crystal; case; functional; remark; infrared band strength per cell for out-of-plane polarisation [km/mol]
hydroxylated (101) face of α-cristobalite SiO2 with 4.9 OH nm⁻² present as single silanols; "band of the torsion of OH bonded to Si (mixed with the bend of OH bonded to Hf; the lower in wavenumber of 2 such; one mode per cell) at the reacting site before the step O-Hf(C5H5)(OH)2* + H2O → O-Hf(OH)3* + CpH (earlier: HfCp(NMe2)3 binds at O-H and loses NMe2 as HNMe2, then H2O replaces the grafted group's NMe2 with OH, releasing HNMe2 (twice)), lateral cell size 1.6 nm²"; rev-vdW-DF2; "not checked against measurements; less sure, as it couples to atoms that were held"; 15